Simulation summary

| compound | space group | theory | remark | mixing energy relative to Cs2PbSnBr6 and Cs2CaSnBr6 in the P4/mmm structure [meV/atom] |
|---|---|---|---|---|
| tetragonal Cs4CaPbSn2Br12 | I4/mmm | PBE | doubtful: the cell and its end members may not have kept one structure | 1.795 |